DFT (r2SCAN) run on Ta2Si3N6 (R-3m) finished: ΔEf = -1.04 eV/atom
DFT (r2SCAN) run on SmDyAl2O6 (No. 31) finished: ΔEf = -3.64 eV/atom
r²SCAN+rVV10 run on ZrAl8C7 (No. 166) finished: ΔEf = -0.32 eV/atom
DFT (r2SCAN) run on SrLa3Al8 (No. 160) finished: ΔEf = -0.47 eV/atom
r²SCAN+U run on NiHf(BO3)2 (R-3) finished: ΔEf = -2.76 eV/atom
DFT (r2SCAN) run on LiLa2LuSi2O8F2 (No. 2) finished: ΔEf = -3.55 eV/atom
r²SCAN+rVV10 run on Cu2HfI6 (No. 14) finished: ΔEf = -0.65 eV/atom
r²SCAN+U+rVV10 run on Cr11O15Cl3 (No. 148) finished: ΔEf = -2.18 eV/atom
DFT (r2SCAN) run on Mg3Ni3Al2 (P4/mmm) finished: ΔEf = -0.36 eV/atom
DFT (r2SCAN) run on NaSiSe2 (C2/m) finished: ΔEf = -0.89 eV/atom
DFT (r2SCAN) run on Be4AlC2N (P3m1) finished: ΔEf = -0.55 eV/atom
DFT (r2SCAN) run on Fe7Co9 (No. 221) finished: ΔEf = -0.18 eV/atom
DFT (r2SCAN) run on AcCo2Si2 (No. 62) finished: ΔEf = -0.49 eV/atom
DFT (r2SCAN) run on Ra2Ni9B6 (No. 167) finished: ΔEf = -0.26 eV/atom
r²SCAN+rVV10 run on Cu57S8 (No. 99) finished: ΔEf = -0.04 eV/atom
hybrid DFT (HSE06) run on SrGa4O7 (No. 15) finished: ΔEf = -2.19 eV/atom
r²SCAN+rVV10 run on Bi14PdBr16 (No. 2) finished: ΔEf = -0.56 eV/atom
DFT (r2SCAN) run on CsNaIn2F6 (No. 7) finished: ΔEf = -2.73 eV/atom
r²SCAN+rVV10 run on Rb4NaIn2TaSe8 (No. 137) finished: ΔEf = -1.19 eV/atom
DFT (r2SCAN) run on TlIn(BO3)2 (No. 148) finished: ΔEf = -2.00 eV/atom
r²SCAN+rVV10 run on HfGeSb6Te12 (No. 156) finished: ΔEf = -0.23 eV/atom
DFT (r2SCAN) run on RbTaMoO6 (No. 46) finished: ΔEf = -2.59 eV/atom
DFT (r2SCAN) run on Ti3Si2N6 (No. 166) finished: ΔEf = -1.55 eV/atom
HSE06+D3 run on ZnI2 (Ibam) finished: ΔEf = -0.64 eV/atom; vs experiment: ZnI2 (I41/acd): formation enthalpy -209.3 kJ/mol, or -0.7231 eV/atom (298 K)